Calculated properties

monoclinic ordered NaAlS<sub>0.5</sub>Te<sub>0.5</sub>Se [C2, monoclinic] was studied in HSE06 hybrid DFT, where its calculated E<sub>g</sub> (direct) equals 3.674 eV and its hole effective mass m<sub>h</sub>* harmonically averaged over directions equals 1.329 mₑ.